DFT results

Compound & Theory & Distance to the nearest Ir atom (at the easiest hop's saddle) [Å] & Height above the clean surface's outermost atom (at the easiest hop's saddle) [Å] & Bader charge (at the easiest hop's saddle) [e] & Magnitude of its Hirshfeld spin moment (at the easiest hop's saddle) [μB] \\
\hline
isolated Al adatom on strained Ir(111) (in-plane εxx = εyy = −1.5%) & r2SCAN+rVV10 & 2.39 & 1.98 & 1.33 & 0.32 \\